DFT results

cubic AgFe4Ta (F-43m) / r2SCAN / field gradient Vzz (Ta) 0.00 ×10²¹ V/m² / field gradient Vzz (Fe) -7.64 ×10²¹ V/m² / field gradient's asymmetry (Fe) 0.00 / field gradient Vzz (Ag) 0.00 ×10²¹ V/m²
monoclinic Br6CuMn (C2/m) / r2SCAN+U+rVV10 / mean Bader basin volume (Cu) 11.6 Å³ / mean Bader basin volume (Mn) 9.7 Å³ / mean Bader basin volume (Br) 32.8 Å³
monoclinic HgI4Zr2 (C2/m) / r2SCAN+rVV10 / distance to the next valence band 0.28 eV
ZrAu6Zn (C2/m) / r2SCAN / quadrupole coupling size (Zn) 8.38 MHz / highest NQR line (Zn) 2.46 MHz
tetragonal Br2NpO2 (I4/mmm) / r2SCAN+rVV10 / bulk modulus 41 GPa
Hf2NiPt (Amm2) / r2SCAN / reflectance (450 nm) 51 % / reflectance (550 nm) 50 % / reflectance (633 nm) 55 % / reflectance (650 nm) 56 %
tetragonal Nb2O8SrTh (I-4) / r2SCAN / mean Bader basin volume (Sr) 15.4 Å³ / mean Bader basin volume (Th) 17.1 Å³ / mean Bader basin volume (Nb) 10.2 Å³ / mean Bader basin volume (O) 14.2 Å³
tetragonal Cu3Ga4La2Pt (P-4m2) / r2SCAN / shear modulus 34.8 GPa / Young's modulus 93.6 GPa / Poisson ratio 0.34 / density 8.41 g/cm³ / hydrostatic bulk modulus 99.0 GPa / universal anisotropy index 0.74
monoclinic C8H16Br2S2Se (C2/c) / r2SCAN+rVV10 shifted to the HSE06 gap / onset of direct absorption at 1 per μm 3.29 eV / calculated onset above band gap 0.18 eV / onset of direct absorption at 10 per μm 3.51 eV / direct absorption at 589 nm 0.00 per μm / efficiency of an ideal solar cell 0.5 μm thick by direct absorption 2.3 %
tetragonal Ir2Ni (I4/mmm) / r2SCAN / states at Fermi level with spin-orbit coupling 0.97 per eV per atom / cohesive energy with spin-orbit coupling 5.75 eV/atom
trigonal AsCaI6K (P312) / r2SCAN+rVV10 shifted to the HSE06 gap / onset of direct absorption at 1 per μm 3.23 eV / calculated onset above band gap 0.02 eV / onset of direct absorption at 10 per μm 3.32 eV / direct absorption at 589 nm 0.00 per μm / efficiency of an ideal solar cell 0.5 μm thick by direct absorption 2.6 %
HfVO4 (P2/c) / r2SCAN+U shifted to the HSE06 gap / refractive index at 589 nm (along b) 2.27 / refractive index at 589 nm (at 12° from c) 2.28 / refractive index at 589 nm (at 18° from a) 2.42
Sr5Se7 (P-1) / r2SCAN+rVV10 / electron density of states mass 2.2 m_e / effective density of conduction states at 300 K 8e+19 per cm³ / distance to the next conduction band 0.95 eV / hole mass 1.7 m_e / hole density of states mass 3.8 m_e / effective density of valence states at 300 K 1.9e+20 per cm³
monoclinic C6Cl2N2S2Se2 (P21/c) / r2SCAN+rVV10 / distance to the next valence band 0.00 eV
orthorhombic Al5Co6V (Cmmm) / r2SCAN / plasma frequency 3.62 eV / rms Fermi velocity 4.08 ×10⁵ m/s / resistivity times mean free path 16.6 ×10⁻¹⁶ Ω m² / lowest plasma frequency 1.51 eV / highest plasma frequency 4.44 eV / resistivity times mean free path along best axis 11.8 ×10⁻¹⁶ Ω m²
monoclinic AlFeLi2O4 (Pc) / r2SCAN+U / energy above hull 34 meV/atom / density 3.15 g/cm³